[r2SCAN+rVV10 with HSE06 band edges] Ia-3 La2O3(110) on Pm-3m TlCl(110): VBO (film relative to the substrate) = -0.590 eV, CBO (film relative to the substrate) = 2.05 eV
[r2SCAN+rVV10 with HSE06 band edges] ScPtSb (110)/KF (100) interface: VBO (film relative to the substrate) = 7.39 eV, CBO (film relative to the substrate) = -0.232 eV
[r2SCAN+rVV10 with HSE06 band edges] BaZnOS (010)/BaSnO3 (110) interface, fit 4: VBO (film relative to the substrate) = 1.05 eV, CBO (film relative to the substrate) = 1.84 eV
[r2SCAN+rVV10 with HSE06 band edges] P21/m ZrSe3(101) on F-43m InP(100): VBO (film relative to the substrate) = 0.535 eV, CBO (film relative to the substrate) = 0.0996 eV
[r2SCAN+rVV10 with HSE06 band edges] P42/mnm TiO2(100) on Fm-3m CaTe(100): VBO (film relative to the substrate) = -2.95 eV, CBO (film relative to the substrate) = -1.59 eV
[r2SCAN+rVV10 with HSE06 band edges] Imma Zn2SnO4(100) [spinel (110)] on Pnma LaAsTe(101): VBO (film relative to the substrate) = -2.71 eV, CBO (film relative to the substrate) = -0.350 eV
[r2SCAN+rVV10 with HSE06 band edges] NaCl (100)/GaSe (0001) [P63/mmc] interface: VBO (film relative to the substrate) = -2.21 eV, CBO (film relative to the substrate) = 2.68 eV
[r2SCAN+rVV10 with HSE06 band edges] YInO3 (11-20)/Nb2Se9 (010) interface: VBO (film relative to the substrate) = -2.11 eV, CBO (film relative to the substrate) = -0.0268 eV
[r2SCAN+rVV10 with HSE06 band edges] PtAs2 (110)/MoSe2 (0001) interface: VBO (film relative to the substrate) = 0.0959 eV
[r2SCAN+rVV10 with HSE06 band edges] CaS (100)/BaTe3 (100) interface, fit 2: VBO (film relative to the substrate) = 0.0223 eV, CBO (film relative to the substrate) = 2.04 eV
[r2SCAN+rVV10 with HSE06 band edges] CrCl3 (0001)/Si (111) interface: VBO (film relative to the substrate) = -2.81 eV, CBO (film relative to the substrate) = -0.0177 eV
[r2SCAN+rVV10 with HSE06 band edges] orthorhombic SrZrO3 (001)/LaLuO3 (100) interface: VBO (film relative to the substrate) = -0.352 eV, CBO (film relative to the substrate) = -1.60 eV